Computed values

monoclinic RbTaOI4 (No. 5) by r²SCAN+rVV10 → formation energy -1.37 eV/atom
Rb3Y3HfS8 (R-3m) by r²SCAN+rVV10 → V/N 27.8 Å³/atom